Within GGA-PBE, ScNbNi2 (Pm) (-3% uniaxial strain along [001]) is found to have a cell length a of 3.070 Å, a lattice parameter b of 4.169 Å, a unit cell dimension c of 4.934 Å, a mass density of 6.919 g/cm3, an average nearest-neighbor distance of 2.582 Å and a shortest bond length from Ni to its first coordination sphere of 2.562 Å.

NiAl6 (R-3m) (-3.6% biaxial strain in the (0001) plane) was studied in GGA-PBEsol, where its (0001) out-of-plane strain equals 2.698 %.

Within GGA-PBE, AgCu3Au2Sn2 (Amm2) (on the lattice of AgCu3Ni2Sn2) is found to have an average nearest-neighbor distance of 2.706 Å and an average nearest-neighbor distance at the 12-coordinate Au site of 2.757 Å.

Within GGA-PBE, ordered ScTa0.5Nb0.5N2 (P3m1) (P3m1 order with 30% unlike pairs) is found to have a mass density of 7.949 g/cm3, an average nearest-neighbor distance of 2.206 Å, a cell length a of 3.088 Å and a unit cell dimension c of 21.24 Å.

Within r²SCAN, TaSiC2 (P3m1) is found to have a DOS within ~0.2 eV of EF of 0.249 states/eV per atom.

YIn3O6 (R3) was studied in PET-OMat-S (machine-learned potential), where its cell volume per atom equals 13.7 A^3/atom.

ordered Sn0.5Ge0.5O2 (Cmmm) was studied in PET-OMat-S (machine-learned potential), where its lowest zone-centre optic mode frequency (negative when imaginary) equals 89.57 cm^-1.

A 2D slab of SnPtSe4 (+2% biaxial strain in its plane) was studied in DFT-LDA, where its valence band maximum below the vacuum level equals 5.77 eV.